Computed values

## hydroxylated monoclinic HfO$_{2}$($\bar{1}$11) surface with 2.3 terminal and 2.3 bridging OH groups per nm², reaction MoO2Cl2 → MoO2Cl* + Cl* at a full inhibitor layer of butanethiol (bound by BuSH + OH* → C4H9S* + H2O; 3.8 per nm²), less one molecule per cell,, 1.31 nm² surface unit cell, gas-phase pressure of 10 Pa
transition-state theory on optB88-vdW//r²SCAN+rVV10 results
remark: not checked against measurements; in the adsorbed product the ligand only bridges to the surface; the product can fall back, so it assumes a further step that takes 1 s; with estimated vibrations
log10 of the site-normalised net rate (s⁻¹) at 250 °C, parallel reactions not considered: -1.4
log10 of the site-normalised net rate (s⁻¹) at 400 °C, parallel reactions not considered: -1.5
log10 of the site-normalised net rate (s⁻¹) at 550 °C, parallel reactions not considered: -3.5